{"compound": "GdCu", "system": "(110)-oriented film, about 12 Å thick, with Mg for the outermost Cu", "method": "GGA-PBEsol", "density of states within about 0.2 eV of the Fermi level [states/eV per atom]": 1.180, "spin polarisation near the Fermi level [%]": 6.13, "largest spin moment on one atom [μB]": 7.160}